Computed values

Task: estimate the r2SCAN result for a defect pair of a hydrogen interstitial defect and a hydrogen interstitial defect in cubic Y$_{2}$O$_{3}$ (Ia$\bar{3}$, No. 206) (in the q = 0 charge state).
Answer: Bader charge of Y (one atom 1.0 Å from the defect's centre) 2.18 e, Bader charge of O (one atom 1.3 Å from the defect's centre) -1.45 e, Bader charge of O (mean over 2 atoms 2.4 Å from the defect's centre) -1.45 e, Bader charge of O (one atom 3.1 Å from the defect's centre) -1.45 e, Bader charge of Y (one atom 3.1 Å from the defect's centre) 2.20 e and Bader charge of O (one atom 3.6 Å from the defect's centre) -1.47 e